Simulation summary

CoNi3Cu2 [P-3m1], (0001) surface, 18.2 Å film by EAM (force field) => surface energy 1.87 J/m²
tetragonal InNb3 [P4/mmm], (110) facet, d_slab = 4.8 Å by DFT (LDA) (remark: doubtful: it includes the strain energy of another functional's geometry) => surface energy 2.07 J/m²
Sr2Au [Pnnm], (001) surface, 11.2 Å film by optB88-vdW (remark: doubtful: it includes the strain energy of another functional's geometry) => surface energy 0.59 J/m²
hexagonal Al3AuRh2Zr3 [P-62m], (10-10) facet, d_slab = 12.5 Å by DFT-PBEsol => surface energy 2.18 J/m²